| crystal | space group | system | method | result |
|---|---|---|---|---|
| ThRuIn | C2/m | - | DFT (r2SCAN) | volume per atom 23.2 Å3/atom |
| CeTl2Sn | P4/mmm | - | DFT (r2SCAN) | reflectivity (450 nm) 61 %; reflectivity (550 nm) 67 %; reflectivity (633 nm) 70 %; reflectivity (650 nm) 70 % |
| Sc2CoNi | Amm2 | - | DFT (r2SCAN) | Sc 3d electron count per atom (filled states) 1.9; centroid of the occupied Sc 3d PDOS (E_F = 0) -1.94 eV; Co 3d electron count per atom (filled states) 7.9; centroid of the occupied Co 3d PDOS (E_F = 0) -2.04 eV; Ni 3d electron count per atom (filled states) 8.9; centroid of the occupied Ni 3d PDOS (E_F = 0) -2.16 eV |
| Ho8CoGa3 | P63mc | - | DFT (r2SCAN) | Ho 5d electron count per atom (filled states) 2.1; centroid of the occupied Ho 5d PDOS (E_F = 0) -1.71 eV; Co 3d electron count per atom (filled states) 7.9; centroid of the occupied Co 3d PDOS (E_F = 0) -1.69 eV; Ga 4s electron count per atom (filled states) 1.2; centroid of the occupied Ga 4s PDOS (E_F = 0) -6.48 eV |
| LiPbBiBr6 | P-31c | - | r2SCAN+rVV10 | Pb 6s electron count per atom (filled states) 2.0; normalized first moment of the occupied Pb 6s projected density of states about the VBM -6.71 eV; Pb 6p electron count per atom (filled states) 1.3; Bi 6s electron count per atom (filled states) 2.0; normalized first moment of the occupied Bi 6s projected density of states about the VBM -9.70 eV; Bi 6p electron count per atom (filled states) 2.0 |
| Ca2Cu5Al5 | Pmmm | - | DFT (r2SCAN) | 11 component of the elastic stiffness tensor in Voigt notation 194 GPa; 12 component of the elastic stiffness tensor in Voigt notation 52.2 GPa; 13 component of the elastic stiffness tensor in Voigt notation 61.3 GPa; 22 component of the elastic stiffness tensor in Voigt notation 163 GPa; 23 component of the elastic stiffness tensor in Voigt notation 48.3 GPa; 33 component of the elastic stiffness tensor in Voigt notation 151 GPa |
| Ag2CrCl6 | P-1 | - | hybrid DFT (HSE06) | computed energy band gap 0.10 eV |
| La3Cu4 | Cmcm | - | DFT (r2SCAN) | 44 component of the elastic stiffness tensor in Voigt notation 9.7 GPa; 55 component of the elastic stiffness tensor in Voigt notation 21.1 GPa; 66 component of the elastic stiffness tensor in Voigt notation 8.0 GPa |
| VFe4Ni15 | P4/mmm | - | DFT (r2SCAN) | DOS at the Fermi level 0.60 per eV per atom |
| Zr4IrAu | P4/mmm | - | DFT (r2SCAN) | heat of formation -0.55 eV atom⁻¹ |
| Sr3Ir2Zn3 | Cmcm | - | DFT (r2SCAN) | energy width ΔE of the hyperbolic window 0.00 eV; interband ε_2 averaged over 800–2500 nm 28 |
| La6MgIn | P4/mmm | - | DFT (r2SCAN) | distance between the nearest lanthanum and indium atoms 3.50 Å; NN La–La separation 3.50 Å; distance between the nearest lanthanum and magnesium atoms 3.53 Å |
| CsRb2SbI6 | R3 | 121Sb Mössbauer spectrum | r2SCAN+rVV10 | Sb isomer shift relative to InSb -8.57 mm/s; quadrupole coupling eQV_zz at the Sb site 0.11 mm/s; zz component of the Sb electric-field-gradient tensor in its principal axis system -0.25 ×10²¹ V/m²; quadrupole asymmetry parameter for antimony 0.00 |
| C7H7ClN2 | Cc | - | hybrid DFT (HSE06) | computed energy band gap 4.36 eV |
| Sc6IrAu5 | Cmmm | - | DFT (r2SCAN) | interband ε_2 at 3 eV 7.4; interband ε_2 at 5 eV 8.5 |
| Cs3Li2PuCl9 | P-3m1 | - | r2SCAN+rVV10 | energy above the convex hull 12 meV per atom; E_coh 3.69 eV atom⁻¹; ρ 3.80 g/cm^3; formation energy per atom including spin-orbit coupling -2.290 eV atom⁻¹ |